Within HSE06 on r2SCAN geometries, an In atom (bonded to 6 O at 2.12 to 2.27 Å) in amorphous In-Ga-Zn oxide (In:Ga:Zn = 3:1:1) (defect-free, quenched sample 2) (remark: such values missed their lab check, which had only other elements; a learned potential made the glass) is found to have an indium-115 quadrupolar coupling C_Q of -136 MHz.

Within r²SCAN, an O atom (bonded to 1 Ga and 3 Zn; 2.89 Å from the defect) at an O vacancy (charge +2; the missing O was bonded to 1 Ga and 2 Zn; nearest metals Zn at 2.0 Å, Zn at 2.0 Å, Ga at 2.6 Å, Ga at 2.9 Å and In at 3.7 Å) in amorphous-phase InGaZnO4 (remark: such values missed their lab check; a learned potential made the glass; includes a lasting rearrangement of the glass) is found to have a ¹⁷O quadrupolar coupling constant C_Q of -1.96 MHz and a quadrupolar asymmetry parameter ηQ of 0.74.